- LiTaO2 (P63/mmc): SevenNet-0 (machine-learned potential) G_VRH 56.34 GPa, Young's modulus (Voigt–Reuss–Hill average) 151.5 GPa, second-order elastic constant C11 273.2 GPa, second-order elastic constant C12 171.5 GPa, second-order elastic constant C13 76.28 GPa, second-order elastic constant C33 280.4 GPa
- ordered Ga0.75Al0.25Sb0.25As0.75 (Amm2): MACE-MPA-0 (machine-learned potential) G_VRH 28.08 GPa, Young's modulus (Voigt–Reuss–Hill average) 72.39 GPa, maximum phonon frequency at Γ (simulation cell) 333.6 cm-1, E_mix (ref. Ga3AlSb4 and Ga3AlAs4, both Amm2) 32.47 meV per atom, VRH Poisson's ratio 0.289, theoretical Vickers hardness (H_v, empirical model) 4.239 GPa
- Zn3Cd5S8 (Pm): Stillinger-Weber (force field) G_VRH 35.01 GPa, Young's modulus (Voigt–Reuss–Hill average) 89.56 GPa, maximum phonon frequency at Γ (simulation cell) 442.6 cm-1, E_mix (ref. CdS and ZnS, both R3m) 18.66 meV per atom, VRH Poisson's ratio 0.279, longitudinal acoustic velocity (polycrystalline average) 4.976 km s⁻¹
- Lu3Li3Se5S (Cm): PET-MAD-S 1.6 (machine-learned potential) G_VRH 31.51 GPa, Young's modulus (Voigt–Reuss–Hill average) 76.98 GPa, maximum phonon frequency at Γ (simulation cell) 266.8 cm-1, E_mix (ref. LiLuS2 and LiLuSe2, both R-3m) 3.148 meV per atom, VRH Poisson's ratio 0.222, longitudinal acoustic velocity (polycrystalline average) 3.757 km s⁻¹
- cubic SnSrO3: GGA-PBEsol G_VRH 94.44 GPa, Young's modulus (Voigt–Reuss–Hill average) 236.2 GPa, second-order elastic constant C11 310.0 GPa, second-order elastic constant C12 81.63 GPa, second-order elastic constant C44 83.16 GPa, VRH Poisson's ratio 0.251
- Ag3AuSn4 (Cmce): SevenNet-l3i5 (machine-learned potential) G_VRH 9.74 GPa, Young's modulus (Voigt–Reuss–Hill average) 27.80 GPa, maximum phonon frequency at Γ (simulation cell) 154.1 cm-1, E_mix (ref. AuSn and AgSn, both P63/mmc) -7.633 meV per atom, VRH Poisson's ratio 0.426, longitudinal acoustic velocity (polycrystalline average) 2.959 km s⁻¹
- PNF2 (Cmc2_1): r2SCAN+D3(BJ) G_VRH 7.64 GPa, Young's modulus (Voigt–Reuss–Hill average) 19.83 GPa, VRH Poisson's ratio 0.298
- Fe2TiZr3As3 (Amm2): PET-OMat-S (machine-learned potential) G_VRH 75.26 GPa, Young's modulus (Voigt–Reuss–Hill average) 191.6 GPa, maximum phonon frequency at Γ (simulation cell) 313.9 cm-1, E_mix (ref. Ti4Fe2As3 and Zr4Fe2As3, both Amm2) -58.15 meV per atom, VRH Poisson's ratio 0.273, longitudinal acoustic velocity (polycrystalline average) 5.720 km s⁻¹
- Sb3Te2 (R-3m): PET-OMat-S (machine-learned potential) (remark: doubtful: it relaxed to a cell whose proportions differ from the given one's by over 8%) G_VRH 11.59 GPa, Young's modulus (Voigt–Reuss–Hill average) 31.53 GPa, second-order elastic constant C11 60.20 GPa, second-order elastic constant C12 24.52 GPa, second-order elastic constant C13 29.38 GPa, second-order elastic constant C33 52.29 GPa
- Cd2K2STeSe (Cm): SevenNet-l3i5 (machine-learned potential) G_VRH 7.26 GPa, Young's modulus (Voigt–Reuss–Hill average) 18.92 GPa, maximum phonon frequency at Γ (simulation cell) 287.6 cm-1, E_mix (ref. K2Cd2STe2 and K2Cd2SSe2, both C2/m) 3.001 meV per atom, VRH Poisson's ratio 0.303, longitudinal acoustic velocity (polycrystalline average) 2.576 km s⁻¹
- Pd5Te (C2/m): GGA-PBEsol G_VRH 33.37 GPa, Young's modulus (Voigt–Reuss–Hill average) 94.22 GPa, VRH Poisson's ratio 0.412, longitudinal acoustic velocity (polycrystalline average) 4.350 km s⁻¹, aggregate shear-wave velocity V_S 1.686 km s⁻¹, Debye temperature Θ_D from the average sound velocity 228.0 K
- ZrTeSe4 (P2/m): SevenNet-0+D3(BJ) (machine-learned potential) G_VRH 8.04 GPa, Young's modulus (Voigt–Reuss–Hill average) 21.63 GPa, VRH Poisson's ratio 0.344
- Rb3HCl2 (P-3m1): PET-OMAD-S (machine-learned potential) G_VRH 8.11 GPa, Young's modulus (Voigt–Reuss–Hill average) 20.41 GPa, second-order elastic constant C11 22.92 GPa, second-order elastic constant C12 8.17 GPa, second-order elastic constant C13 10.26 GPa, second-order elastic constant C33 23.43 GPa
- LaMg4Ca3 (P4/mmm): MACE-MPA-0 (machine-learned potential) G_VRH 16.52 GPa, Young's modulus (Voigt–Reuss–Hill average) 41.21 GPa, second-order elastic constant C11 38.96 GPa, second-order elastic constant C12 21.95 GPa, second-order elastic constant C13 21.49 GPa, second-order elastic constant C33 36.95 GPa
- ordered CuAl0.25Ga0.75Te2 (C2): SevenNet-0 (machine-learned potential) G_VRH 15.95 GPa, Young's modulus (Voigt–Reuss–Hill average) 43.10 GPa, maximum phonon frequency at Γ (simulation cell) 289.0 cm-1, E_mix (ref. CuGaTe2 and CuAlTe2, both I-42d) -1.723 meV per atom, VRH Poisson's ratio 0.351, longitudinal acoustic velocity (polycrystalline average) 3.524 km s⁻¹
- Zn2Pd3Pt2 (C2/m): MACE-MPA-0 (machine-learned potential) G_VRH 47.96 GPa, Young's modulus (Voigt–Reuss–Hill average) 130.9 GPa, VRH Poisson's ratio 0.365, longitudinal acoustic velocity (polycrystalline average) 4.124 km s⁻¹, aggregate shear-wave velocity V_S 1.901 km s⁻¹, Debye temperature Θ_D from the average sound velocity 258.4 K
- AgLiK2Rb2As2 (P-1): r²SCAN G_VRH 10.08 GPa, Young's modulus (Voigt–Reuss–Hill average) 25.85 GPa, VRH Poisson's ratio 0.283, longitudinal acoustic velocity (polycrystalline average) 3.130 km s⁻¹, aggregate shear-wave velocity V_S 1.722 km s⁻¹, Debye temperature Θ_D from the average sound velocity 181.2 K
- TaCuZn2 (P4mm): PET-OMat-S (machine-learned potential) G_VRH 56.82 GPa, Young's modulus (Voigt–Reuss–Hill average) 147.2 GPa, second-order elastic constant C11 187.3 GPa, second-order elastic constant C12 89.31 GPa, second-order elastic constant C13 97.17 GPa, second-order elastic constant C33 145.4 GPa
- Ag8Ta (I4/mmm): PET-OMAD-S (machine-learned potential) G_VRH 31.19 GPa, Young's modulus (Voigt–Reuss–Hill average) 86.41 GPa, second-order elastic constant C11 169.7 GPa, second-order elastic constant C12 82.27 GPa, second-order elastic constant C13 121.2 GPa, second-order elastic constant C33 142.2 GPa
- Pb6STe2Se3 (C2/m): MACE-MPA-0 (machine-learned potential) G_VRH 21.51 GPa, Young's modulus (Voigt–Reuss–Hill average) 55.13 GPa, maximum phonon frequency at Γ (simulation cell) 196.9 cm-1, E_mix (ref. Pb6STe5 and Pb6SSe5, both C2/m) 4.725 meV per atom, VRH Poisson's ratio 0.282, longitudinal acoustic velocity (polycrystalline average) 3.015 km s⁻¹
- In5Y4Se3 (C2/m): SevenNet-l3i5 (machine-learned potential) G_VRH 16.33 GPa, Young's modulus (Voigt–Reuss–Hill average) 44.78 GPa, maximum phonon frequency at Γ (simulation cell) 170.2 cm-1, VRH Poisson's ratio 0.371, longitudinal acoustic velocity (polycrystalline average) 3.513 km s⁻¹, aggregate shear-wave velocity V_S 1.590 km s⁻¹
- SnAg6Ca3Si5 (Fmm2): PET-MAD-S 1.6 (machine-learned potential) G_VRH 34.56 GPa, Young's modulus (Voigt–Reuss–Hill average) 89.82 GPa, maximum phonon frequency at Γ (simulation cell) 440.3 cm-1, E_mix (ref. CaAg2Si2 and CaAg2Sn2, both I4/mmm) 14.99 meV per atom, VRH Poisson's ratio 0.299, longitudinal acoustic velocity (polycrystalline average) 4.604 km s⁻¹
- CaAsSe3 (P1): PET-MAD-S 1.6 (machine-learned potential) G_VRH 10.93 GPa, Young's modulus (Voigt–Reuss–Hill average) 28.19 GPa, VRH Poisson's ratio 0.289
- alpha-quartz SiO2 (P3_221): GGA-PBEsol G_VRH 39.49 GPa, Young's modulus (Voigt–Reuss–Hill average) 81.96 GPa, second-order elastic constant C11 75.01 GPa, second-order elastic constant C12 2.90 GPa, second-order elastic constant C13 5.71 GPa, second-order elastic constant C33 88.44 GPa; vs experiment: shear modulus 45 GPa (quartz), Young's modulus 76 GPa (quartz, single crystal, whisker, tensile along whisker axis), C11 86.6 GPa (quartz, single crystal), C12 7 GPa (α quartz, single crystal, constant electric field), C13 11.91 GPa (alpha quartz, single crystal), C33 107.2 GPa (alpha quartz, single crystal)